[DFT (PBEsol)] Ba2MgCdGa6 (space group C222): volume = 22.9 Å³/atom
[MACE-MPA-0 (machine-learned potential)] SnTiS₂Se₂ (space group C2): volume = 30.9 Å³/atom